Simulation summary

vdW-DF3-opt2 gives Li₄CuH₃ in R3̄m a magnetic moment per atom of 0.0 Bohr magnetons per atom.
DFT (PBEsol) predicts that CsInF₄ in Amm2 has a magnetic moment per atom of 0.0 Bohr magnetons per atom.
r2SCAN meta-GGA predicts that FeO in P4/nmm has a magnetic moment per atom of 0.0 Bohr magnetons per atom.
r2SCAN meta-GGA gives TlY₂Th₂O₆ in I4/mmm a magnetic moment per atom of 0.0 Bohr magnetons per atom.
r2SCAN meta-GGA predicts that Rh8Cu3AlSn4 in Pm-3m has a magnetic moment per atom of 0.0 Bohr magnetons per atom.
r2SCAN meta-GGA gives ThHf₃O₈ in P1 a magnetic moment per atom of 0.0 Bohr magnetons per atom.
optB86b-vdW predicts that Pb3Ti2Br4 in P-3m1 has a magnetic moment per atom of 0.0 Bohr magnetons per atom.
r2SCAN meta-GGA gives Ti₂RuC in I4mm a magnetic moment per atom of 0.0 Bohr magnetons per atom.